First-principles data

IrNi3Pd2 (Amm2)
functional: PET-OMat-S (machine-learned potential)
aggregate shear-wave velocity V$_{S}$: 2.225 km/s
Debye temperature Θ$_{D}$ from the average sound velocity: 316.0 K

AgAuAl$_{2}$O$_{4}$ (C2/m)
functional: SevenNet-l3i5 (machine-learned potential)
aggregate shear-wave velocity V$_{S}$: 2.856 km/s
Debye temperature Θ$_{D}$ from the average sound velocity: 422.1 K

HfNi5RuZn (Amm2)
functional: r2SCAN
aggregate shear-wave velocity V$_{S}$: 2.185 km/s
Debye temperature Θ$_{D}$ from the average sound velocity: 317.7 K

ordered ZnSn$_{0.5}$Ge$_{0.5}$As$_{2}$ (I$\bar{4}$)
functional: LDA
aggregate shear-wave velocity V$_{S}$: 2.543 km/s
Debye temperature Θ$_{D}$ from the average sound velocity: 293.8 K

Mo$_{6}$NiRh (Pm$\bar{3}$)
functional: PET-OMat-S (machine-learned potential)
aggregate shear-wave velocity V$_{S}$: 2.774 km/s
Debye temperature Θ$_{D}$ from the average sound velocity: 377.1 K

Sc$_{2}$MnRh$_{3}$ (P$\bar{3}$m1)
functional: PBEsol
aggregate shear-wave velocity V$_{S}$: 2.921 km/s
Debye temperature Θ$_{D}$ from the average sound velocity: 392.9 K

BeCuAgCl$_{4}$ (I$\bar{4}$)
functional: r2SCAN
aggregate shear-wave velocity V$_{S}$: 1.225 km/s
Debye temperature Θ$_{D}$ from the average sound velocity: 145.9 K

Mo$_{2}$Co$_{3}$NiSi$_{6}$ (Pm)
functional: MACE-MPA-0 (machine-learned potential)
aggregate shear-wave velocity V$_{S}$: 3.369 km/s
Debye temperature Θ$_{D}$ from the average sound velocity: 469.1 K

Fr2GeAs2 (Ibam)
functional: PBEsol
aggregate shear-wave velocity V$_{S}$: 1.070 km/s
Debye temperature Θ$_{D}$ from the average sound velocity: 106.8 K

Rh$_{3}$Co$_{3}$Ru$_{2}$ (P2/m)
functional: SevenNet-0 (machine-learned potential)
aggregate shear-wave velocity V$_{S}$: 2.155 km/s
Debye temperature Θ$_{D}$ from the average sound velocity: 309.8 K

ScBi$_{2}$AlO$_{6}$ (P2$_{1}$/c)
functional: r2SCAN
aggregate shear-wave velocity V$_{S}$: 3.103 km/s
Debye temperature Θ$_{D}$ from the average sound velocity: 452.3 K

ordered Y$_{3}$Ta$_{0.5}$Nb$_{0.5}$O$_{7}$ (C2)
functional: r2SCAN
aggregate shear-wave velocity V$_{S}$: 3.811 km/s
Debye temperature Θ$_{D}$ from the average sound velocity: 532.0 K

ordered Cd$_{0.25}$Zn$_{0.5}$Hg$_{0.25}$S$_{0.75}$Se$_{0.25}$ (P1)
functional: Stillinger-Weber (force field)
aggregate shear-wave velocity V$_{S}$: 2.301 km/s
Debye temperature Θ$_{D}$ from the average sound velocity: 269.7 K

Fe$_{3}$RuP$_{4}$ (C2)
functional: PET-OMat-S (machine-learned potential)
aggregate shear-wave velocity V$_{S}$: 2.879 km/s
Debye temperature Θ$_{D}$ from the average sound velocity: 419.6 K

Mn$_{3}$Ga$_{4}$ (R$\bar{3}$m)
functional: PBEsol
aggregate shear-wave velocity V$_{S}$: 2.558 km/s
Debye temperature Θ$_{D}$ from the average sound velocity: 354.6 K

AlInSe$_{5}$ (Cc)
functional: PET-MAD-S 1.6+D3(BJ) (machine-learned potential)
aggregate shear-wave velocity V$_{S}$: 1.431 km/s
Debye temperature Θ$_{D}$ from the average sound velocity: 159.3 K